1. Sr3Au2 (R-3), (10-10) surface, ending in Sr2Au over Au: DFT-r2SCAN tensile surface stress τ averaged over in-plane directions 0.3 N/m
2. orthorhombic intermetallic Mn3Sn2 (Pnma), (100) slab, outermost layer 2 Mn, subsurface MnSn: DFT-r2SCAN tensile surface stress τ averaged over in-plane directions 0.1 N/m
3. rock-salt GaN (Fm-3m), (311) surface, ending in half a plane of N over Ga: DFT-r2SCAN tensile surface stress τ averaged over in-plane directions -1.0 N/m
4. PbSe3 (P21/m), (10-1) surface, ending in Se over Se and Pb: r2SCAN+rVV10 tensile surface stress τ averaged over in-plane directions 0.1 N/m
5. tetragonal intermetallic Ce5Tl3 (I4/mcm), (110) slab, outermost layer half a layer of Tl, subsurface 2 Ce: DFT-r2SCAN tensile surface stress τ averaged over in-plane directions 1.2 N/m
6. orthorhombic intermetallic LaNi (Cmcm), (110) slab, outermost layer La, subsurface Ni: DFT-r2SCAN tensile surface stress τ averaged over in-plane directions 1.3 N/m
7. BaNb2O6 (Pbam), (010) surface, ending in half a plane of Ba over O: DFT-r2SCAN tensile surface stress τ averaged over in-plane directions -0.8 N/m
8. cubic intermetallic Sc2Ni (Fd-3m), (111) slab, outermost layer half a layer of Sc, subsurface 3 Sc: DFT-r2SCAN tensile surface stress τ averaged over in-plane directions 1.4 N/m
9. monoclinic Ge2SeTe (Pm), (010) slab, outermost layer half a layer of GeTe, subsurface GeSe: r2SCAN+rVV10 tensile surface stress τ averaged over in-plane directions 0.1 N/m
10. Mn2Au5 (C2/m), (112) surface, ending in Mn2Au5 over Mn2Au5: DFT-r2SCAN tensile surface stress τ averaged over in-plane directions 2.6 N/m
11. hexagonal terbium gold germanide (TbAuGe) (P63mc), (10-10) slab, outermost layer half a layer of Tb, subsurface AuGe: DFT-r2SCAN tensile surface stress τ averaged over in-plane directions -0.9 N/m
12. holmium nickelate perovskite (Pnma), (100) slab, outermost layer 2 O, subsurface Ho: DFT-r2SCAN tensile surface stress τ averaged over in-plane directions 1.3 N/m
13. orthorhombic barium palladium silicide (BaPdSi2) (Pmmn), (010) slab, outermost layer Si, subsurface BaPd: DFT-r2SCAN tensile surface stress τ averaged over in-plane directions 0.1 N/m
14. tetragonal intermetallic SrAl4 (I4/mmm), (001) slab, outermost layer half a layer of Sr, subsurface Al: DFT-r2SCAN tensile surface stress τ averaged over in-plane directions 2.3 N/m
15. Ti3P-type Nb3Si, (100) slab, outermost layer Nb, subsurface Si: DFT-r2SCAN tensile surface stress τ averaged over in-plane directions 3.1 N/m
16. orthorhombic IP21Rb4 (Cmcm), (010) slab, outermost layer half a layer of Rb, subsurface P: r2SCAN+rVV10 tensile surface stress τ averaged over in-plane directions 0.0 N/m
17. tetragonal intermetallic Mg4CuGa (I422), (100) slab, outermost layer 2 Mg, subsurface CuGa: DFT-r2SCAN tensile surface stress τ averaged over in-plane directions 0.7 N/m
18. rhombohedral cobalt gold germanide (Co2AuGe4) (R-3m), (10-11) slab, outermost layer Ge, subsurface Ge and Co: DFT-r2SCAN tensile surface stress τ averaged over in-plane directions -0.5 N/m
19. rhombohedral IMo3S3 (R-3), (01-12) slab, outermost layer I (out of MoI), subsurface S, Mo (out of MoI) and Mo: DFT-r2SCAN tensile surface stress τ averaged over in-plane directions -0.1 N/m
20. orthorhombic intermetallic ZrCr2 (Cmcm), (110) slab, outermost layer Zr2Cr, subsurface 2 Cr: DFT-r2SCAN tensile surface stress τ averaged over in-plane directions 0.5 N/m
21. monoclinic silver copper titanium telluride (AgCuTiTe3) (C2/m), (40-1) slab, outermost layer AgTe, subsurface Te: r2SCAN+rVV10 tensile surface stress τ averaged over in-plane directions 0.2 N/m
22. Dy2Ni2Al (Immm), (101) surface, ending in half a plane of Al over Dy: DFT-r2SCAN tensile surface stress τ averaged over in-plane directions 1.5 N/m
23. monoclinic intermetallic Ba2InSn (P21/m), (100) slab, outermost layer Sn, subsurface Ba: DFT-r2SCAN tensile surface stress τ averaged over in-plane directions -0.1 N/m
24. SrIrPdGaSn (P4/nmm), (101) surface, ending in half a plane of Sr over PdGa: DFT-r2SCAN tensile surface stress τ averaged over in-plane directions 1.0 N/m